DFT results

r2SCAN with HSE06 band edges run on cubic GaN, tin on the gallium site, growth conditions giving the lowest defect formation energy finished: formation energy (E_F = E_g/2) = 1.28 eV
hybrid DFT (HSE06) run on ordered CuIn₀.₅Ga₀.₅Te₂ in I-42m, No. 121, (101)-oriented surface, top layer Te, then Cu, from the bulk band edges finished: ionization energy = 5.56 eV
r2SCAN+rVV10 run on CoCaSi in P4/nmm, No. 129, (001)-oriented surface, top layer Ca, then Si finished: work of cleavage = 67.1 meV Å⁻², half the trace of the surface stress tensor (tensile positive) = 0.6 N/m
DFT (r2SCAN) run on scheelite-type ZnSrF₄, Sr_Zn + Zn_Sr antisite pair, charge: 0 finished: defect formation energy E_form of a closely spaced antisite pair = 1.30 eV
hybrid DFT (HSE06) run on Cd8Te7Se in F-43m, Se on Cd's site, site 16e at 0.13 0.13 0.13 (remark: further charges may be stable) finished: (+1/+2) double donor level above the valence band = 0.12 eV, (+1/+2) double donor level below the conduction band = 1.28 eV, (0/+1) donor level above the valence band = 0.29 eV, (0/+1) donor level below the conduction band = 1.12 eV
DFT (r2SCAN) run on Hf₂Sc₃Si₄ in P4₁2₁2, No. 92, (110)-oriented surface, top layer half a layer of Sc, then 2 Si finished: work function φ = 3.34 eV
DFT (r2SCAN) run on FeB-type ZrGe, (001)-oriented surface, top layer Zr, then Ge finished: half the trace of the surface stress tensor (tensile positive) = 1.1 N/m
DFT (r2SCAN) run on La4NiSi3 in Pmm2, (011) surface, ending in half a plane of La over 2 La and NiSi and, on the other side, ending in half a plane of La over 2 Si finished: mean specific surface energy = 1.16 J/m², directionally averaged mean tensile surface stress f = 1.6 N/m